At the DFT-LDA level, NiCu2Li (P4/mmm) shows a mean atomic volume of 10.5 Å^3/atom.